Calculated properties

## interstitial sulfur just below the silicon-terminated (011) surface of IrSi, axes b < a < c, 1.3 S atoms/nm², most stable site up to 2.15 Å deep
rev-vdW-DF2 results
remark: this method missed its lab check on pure metals; metastable, as a structure with a displaced host atom lies over 1 eV lower
sulfur absorption energy from H2S gas with release of H2 gas (positive = endothermic): 2.54 eV
energy with respect to surface-adsorbed S: 3.81 eV

## initially bare diamond(100), with symmetric dimers (2×1), then modified (added F: 15.8 per nm²), recoil ejection of F from the surface, kick along the outward normal to the F atom, which has 1 F-C bond to the surface and is outermost, 1.01 nm² cell at 0 K
HSE06 on r2SCAN geometries results
remark: the same calculation in r2SCAN missed its lab check on differences between elements' cohesive energies
ΔE for removal of neutral F to infinity (all atoms frozen): 4.71 eV

## ZrSiO4 in I41/amd, vacancy of O, net spin 0 μB at charge 0 and 1 μB at charge -1
DD-r2SCAN results
remark: such barriers missed their lab check, and real ones can be far lower
Marcus electron-capture barrier, q = 0: 0.02 eV

## aluminum nitride, strontium on the aluminum site (SrAl), charge +2, spin 3/2, about Cs symmetry, nucleus: Sr with 5 N at 2.26 to 2.93 Å, part of the defect, 2.3 Å from the atom with the most spin
hybrid DFT (HSE06) results
remark: the ground state is unsure; rough, as it's sensitive to the k-mesh
⁸⁷Sr QCC (eQV_zz/h): -39.8 MHz
asymmetry of the EFG tensor: 0.49

## clean Pt(111) single-crystal surface, ordered monolayer of the carboxylic acid C7H5F9O2 (R-COOH → RCOO* + ½ H2, R = 1H,1H,2H,2H-perfluorohexyl), 3 molecules per nm², 1 per cell
rev-vdW-DF2 results
remark: this kind of calculation missed its lab check; such tilts were far too large
tilt angle of the tails relative to the surface normal: 52 deg

## amorphous In-Ga-Zn-O (In:Ga:Zn = 1:1:2), O atom (bonded to 1 In and 2 Zn at 1.94 to 2.09 Å), defect-free, quenched sample 7
HSE06 on r2SCAN geometries results
remark: such values missed their lab check; a learned potential made the glass; the sign means little, as η is near 1
C_Q (e²qQ/h) of ¹⁷O: 4.52 MHz

## amorphous In-Ga-O with In:Ga = 1:5, Ga atom (with a share of the trapped electrons; neighbours O at 1.93, 1.98, 2.03 and 2.31 Å; nearest metal In at 2.86 Å; 1.43 Å from the defect) at an O vacancy (charge 0; the missing O was bonded to 1 In and 2 Ga; nearest metals Ga at 1.4 Å, In at 1.7 Å, Ga at 2.6 Å, Ga at 3.5 Å and Ga at 3.5 Å)
r2SCAN ΔSCF results
remark: not checked against measurements; a learned potential made the glass; includes a lasting rearrangement of the glass
Ga 2p core-level binding energy shift relative to the Ga average in the defect-free film: -0.52 eV

## zinc-blende InAs in F-43m, interstitial B, charge +1, no free-carrier scattering
r2SCAN + T-matrix and Boltzmann transport results
remark: this method missed its lab check on dopants that give free carriers; the defect's scattering is probably a little low; the host's gap nearly or wholly closes in this functional
lattice thermal conductivity κ_L (300 K, 1e17 defects/cm³): 24.0 W m-1 K-1
lattice thermal conductivity at room temperature for a defect concentration of 1 × 10¹⁸ cm⁻³: 23.0 W m-1 K-1
phonon thermal conductivity at room temperature and a defect density of 1 × 10¹⁹ cm⁻³: 18.1 W m-1 K-1
lattice thermal conductivity κ_L (300 K, 1e20 defects/cm³): 10.4 W m-1 K-1
lattice thermal conductivity at room temperature for a defect concentration of 1 × 10²¹ cm⁻³: 4.77 W m-1 K-1

## layered hexagonal GaN alloyed with Zn and Zr (16.7% and 16.7% of the cation sublattice, respectively), flat layers imposed, clamped to the wurtzite phase's (0001) plane at +2% biaxial strain, one quasi-random Ga32Zn8Zr8N48 cell
HSE06 on r2SCAN+rVV10 geometries results
remark: not checked against measurements
valence band offset (this phase's VBM minus the wurtzite film's, aligned on the anions): 0.29 eV
CBM relative to the wurtzite film's CBM (anion-aligned): 0.26 eV

## tetragonal strontium titanate, iridium on the titanium site (IrTi), charge +2, spin 3/2, about C1 symmetry, nucleus: Sr with 12 O at 2.66 to 2.83 Å, 3.37 Å from the atom with the most spin
r2SCAN on HSE06 geometries results
remark: some of the distortion may be the host's own; the isotropic part lacks core polarization
isotropic HFC of ⁸⁷Sr: -1.39 MHz
b(⁸⁷Sr) (hyperfine convention A∥ = a + 2b): -0.17 MHz

## otherwise H-covered Ge(001)-2×1, reaction SiH2CH3* → SiH* + CH4(g) (elimination from an adsorbed fragment; the group's CH3 leaves with one of its own H atoms) at the two atoms of one dimer (Ge-SiH2CH3 and Ge-H), 2.56 nm² cell
RPBE//r2SCAN+rVV10 results
remark: not checked against measurements
E_a, largest rise from a local minimum to a saddle point: 2.79 eV

## the reaction NH3* → NH2* + H* on Rh(211) precovered with 2.8 CH2CHCH2 per nm², 1.07 nm² cell
optB88-vdW//rev-vdW-DF2 results
remark: not checked against measurements
energy of reaction with all species adsorbed separately: -0.02 eV